DFT results

We ran DD-RSH-CAM on the Cr$_{\mathrm{Hf}}$ defect in tetragonal HfO$_2$ (remark: this charge state isn't settled) and found that its minimum Cr–O interatomic distance in charge state -1 is 1.95 Å, its off-centre displacement of the Cr atom at charge -1 is 0.35 Å, its minimum Cr–O interatomic distance in charge state -2 is 2.08 Å, its off-centre displacement of the Cr atom at charge -2 is 0.21 Å, its minimum Cr–O interatomic distance in charge state -4 is 2.05 Å and its off-centre displacement of the Cr atom at charge -4 is 0.30 Å.
When the Bi$_{\mathrm{Si}}$ defect in sinoite (Si$_2$N$_2$O) (charge +1, atom: Si with 1 O at 1.62 Å and 3 N at 1.70 to 1.73 Å, 3.1 Å from the defect) is calculated with r2SCAN ΔSCF (remark: such values missed their lab check; the frozen core may make Si's shifts 10 to 20% too large), the Si 2p core-level binding energy shift from the defect-free crystal is 0.71 eV, the Si 2p BE shift due to initial-state effects, relative to the perfect lattice is 0.77 eV and the final-state term of the Si 2p CLS (referenced to the defect-free bulk) is -0.06 eV.
When a Zn atom (neighbours O at 1.91, 1.91 and 2.03 Å; H at 1.71 Å; nearest metal Zn at 2.61 Å; 1.71 Å from the defect) at an O vacancy holding two H (charge 0; as two H on metals; the missing O was bonded to 1 Ga and 3 Zn; nearest metals Zn at 1.6 Å, Ga at 1.9 Å, Zn at 1.9 Å, Zn at 3.0 Å and Zn at 3.2 Å) in a-GaZnO (Ga:Zn = 1:2) is calculated with r2SCAN ΔSCF (remark: not checked against measurements; a learned potential made the glass), the Zn 2p core-level shift (CLS) from the mean Zn binding energy in the pristine film is -0.38 eV.
We ran rev-vdW-DF2 on adsorbed BH$_3$ on Mo(111) (remark: this method missed its lab check) and found that its binding energy to the surface (negative if bound) is -2.84 eV.
When an O atom (bonded to 3 In; to 4 In without the defect; 1.71 Å from the defect) at an O vacancy (charge +2; the missing O was bonded to 3 In; nearest metals In at 2.1 Å, In at 2.1 Å, In at 2.3 Å, In at 3.5 Å and In at 3.6 Å) in a-In$_2$O$_3$ is calculated with HSE06 on r2SCAN geometries (remark: such values missed their lab check; a learned potential made the glass; includes a lasting rearrangement of the glass), the ¹⁷O quadrupolar coupling constant C_Q is 5.00 MHz.
When the dissociation of adsorbed SiH$_3$F into adsorbed SiH$_3$ and F on W(110) is calculated with optB88-vdW//rev-vdW-DF2 (remark: the same calculation in rev-vdW-DF2 missed its lab check; it probably has a faster way to split), the forward activation barrier from the adsorbed reactant is 0.59 eV and the energy of the activated complex relative to the reactant in the gas phase is -1.90 eV.
We ran B2GP-PLYP-D3(BJ)//ωB97X-D3(BJ) on gaseous Mo(MeCp)(CO)(NO) (name: carbonyl(methylcyclopentadienyl)(nitrosyl)molybdenum) and found that its relative electronic energy of the triplet (singlet = 0) is 1.17 eV.
We ran r2SCAN ΔSCF on a Ga atom (with a share of the trapped electrons; neighbours O at 1.84, 1.92 and 1.92 Å; nearest metal Zn at 2.51 Å; 1.67 Å from the defect) at an O vacancy (charge 0; the missing O was bonded to 1 In, 2 Ga and 1 Zn; nearest metals Ga at 1.7 Å, Zn at 1.8 Å, In at 2.4 Å, Ga at 2.5 Å and Ga at 3.4 Å) in amorphous InGaZnO4 of low density (5.53 g/cm³) (remark: not checked against measurements; a learned potential made the glass) and found that its Ga 2p core-level shift (CLS) from the mean Ga binding energy in the pristine film is -0.70 eV.